Simulation summary

| compound | symmetry | theory | remark | result |
|---|---|---|---|---|
| NbO4Cl | P2_1 | GGA-PBEsol | - | optical permittivity ε_opt 5.00; minimum optical phonon frequency at q = 0 43 cm⁻¹; highest Γ-point phonon frequency including LO–TO splitting 913 cm⁻¹; summed width of the hyperbolic frequency windows 647 cm⁻¹; lowest polar phonon frequency 43 cm⁻¹ |
| BiAsTe2Se | R3m | r²SCAN+rVV10 | without LO-TO splitting | top zone-centre optical mode 195 cm⁻¹ |